Computed values

Crystal  Symmetry  Case  Functional  Remark  Result
Cl2 H4 Mn1 O2  C2/m, no. 12  uniaxial strain ε = -3% along [001]  mBJ  not the ground state; doubtful  hole mass (harmonic mean over directions) 2.586 m_e
K4 Ni1 Pd1 Se4  C2/m, no. 12  keeping the K₄NiPdTe₄ lattice  DFT (r2SCAN)  -  computed smallest direct gap 0.745 eV
Al12 Cu1 Ni1  R3̄, no. 148  -  WC  -  density of states within about 0.4 eV of the Fermi level 0.394 states/eV per atom
Ca1 F6 Ni1  R3̄, no. 148  (112̄0) in-plane biaxial strain of +3.6%  PBEsol+U  -  volume 13 Å³ per atom